Simulation summary

[r2SCAN+rVV10] PtZrIrS5 (Pm): V/N = 19 A^3/atom